Task: estimate the r²SCAN result for Ti4Fe7Si (P-3m1).
Answer: bulk modulus K 141 GPa

Task: estimate the r²SCAN result for Pd3Se6S2 (R-3).
Answer: bulk modulus K 64 GPa

Q: What does GGA-PBEsol give for WAl6 (Cmcm)?
A: The bulk modulus K is 105 GPa.

Q: What does r²SCAN give for Ti30N31 (P3m1)?
A: The bulk modulus K is 294 GPa.

Task: estimate the r²SCAN result for CsMo2O6 (Cmmm).
Answer: bulk modulus K 98 GPa

Task: estimate the r²SCAN result for stannite-type CZGeS.
Answer: bulk modulus K 83 GPa

Q: What does r²SCAN give for CaSn3F12 (P-1)?
A: The bulk modulus K is 11 GPa.

Q: What does r²SCAN give for Ta48MnSi15 (P1)?
A: The bulk modulus K is 214 GPa.

Q: What does r2SCAN+U give for MgAl2TiO6 (R3)?
A: The bulk modulus K is 221 GPa.

Task: estimate the r²SCAN result for InW2N3 (P-6m2).
Answer: bulk modulus K 245 GPa

Task: estimate the r²SCAN result for Ir10Au22Be15 (P2/m).
Answer: bulk modulus K 171 GPa

Task: estimate the r²SCAN result for Al4AsP3 (P-43m).
Answer: bulk modulus K 86 GPa

Q: What does r2SCAN+U give for FeAsO4 (P3121)?
A: The bulk modulus K is 25 GPa.

Task: estimate the r²SCAN result for KTh2(AsO4)3 (C2/c).
Answer: bulk modulus K 80 GPa

Task: estimate the r²SCAN result for CaAlCrO4 (P-1).
Answer: bulk modulus K 162 GPa

Task: estimate the r²SCAN result for As7PO20 (P1).
Answer: bulk modulus K 109 GPa